Computed values

Ge8H24N6NiO4 (No. 2)
functional: LDA+U
remark: doubtful
mean electron effective mass: 3.47 electron masses

BaCaMnO4 (No. 107)
functional: r²SCAN+rVV10
remark: doubtful
mean electron effective mass: 0.41 electron masses